Within r²SCAN, CoPbF4 (space group No. 12) is found to have a mass density of 6.387 g cm⁻³, a mean nearest-neighbour (NN) spacing of 2.060 angstrom, a b lattice parameter of 5.649 angstrom, a length of lattice vector c of 5.533 angstrom and an average nearest-neighbor distance at the 4-coordinate Co site of 1.972 angstrom.

Within RPA@r²SCAN, Ti2NiAl3 (space group Cmmm) is found to have an E_form of -0.44 eV/atom.

In5Ni (space group No. 140) (+1.5% biaxial strain in the (001) plane) was studied in r²SCAN, where its cell volume per atom equals 22.6 Å3/atom.

Within r²SCAN, LaAgIn5 (space group P4/mmm) (-2.25% biaxial strain in the (001) plane) is found to have an a-axis lattice constant of 4.764 angstrom, a length of lattice vector c of 7.810 angstrom, a mass density of 7.689 g cm⁻³, a mean nearest-neighbour (NN) spacing of 2.992 angstrom, a d_min(Ag–first shell) of 2.856 angstrom and a maximum distance from Ag to its first-shell neighbors of 2.856 angstrom.

Within HSE06+D3, GaTlSSe (space group No. 156) (+2.25% uniaxial strain along [1-100]) is found to have an average transverse strain of -0.627 %.

CaCu4In (space group F-43m) (+1% biaxial strain in the (110) plane) was studied in PBEsol, where its D(E) averaged from about 0.2 eV below to about 0.2 eV above EF equals 0.458 states/eV per atom, its strain energy equals 1.470 meV/atom and its avg. in-plane stress (+ = tension) equals 1.712 GPa.

In2Co (space group No. 70) (+0.75% uniaxial strain along [001]) was studied in MACE-MPA-0 (machine-learned potential), where its strain energy equals 0.437 meV/atom and its uniaxial tensile stress (negative in compression) equals 1.006 GPa.

L12 Pt3Co (+1.5% uniaxial strain along [110], other dimensions held) was studied in MEAM (force field), where its strain energy equals 3.444 meV/atom and its uniaxial tensile stress (negative in compression) equals 4.986 GPa.